DFT results

crystal, case, theory, remark, work function [eV], Δφ vs. the unmodified surface [eV]
"initially bare NiSi(010) surface (Pnma, shortest axis b) at an adsorbed N coverage of 10.6 nm⁻²", 1.13 nm² cell, rev-vdW-DF2//r²SCAN+rVV10, "a rebuilt layer, which a real surface needn't reach; the starting surface has a lower form", 4.83, -0.04